DFT results

NiY2Si2(001) surface [C2/m], film 8.8 angstroms in thickness | DFT-LDA | work function Φ: 2.9 eV
yttrium pentaphosphide (YP5) [P2_1/m], (001) facet, film 15.5 angstroms in thickness | HSE (remark: doubtful) | work function Φ: 3.9 eV
Ga2CuAu4Sr(10-10) surface [R-3m], film 6.3 angstroms in thickness | r²SCAN | work function Φ: 4.0 eV
niobium disulfide (NbS2) [P-6m2], free-standing 2D crystal, 2-layer | vdW-DF-C09 | work function Φ: 6.1 eV
Au2Cu [I4/mmm], (001) surface, 16.5 Å film | r²SCAN+SOC | work function Φ: 5.0 eV
Zn2IrTa(100) surface [I-4m2], film 6.3 angstroms in thickness | HSE | work function Φ: 4.6 eV
BiIrO4, film with its surfaces parallel to the (001) planes, film thickness ~7 Å, plane indexed on the ordered lattice | GGA-PBEsol | work function Φ: 5.2 eV
Au3Mn, film with its surfaces parallel to the (0001) planes, film thickness ~9 Å | GGA-PBEsol (remark: not the ground state) | work function Φ: 4.9 eV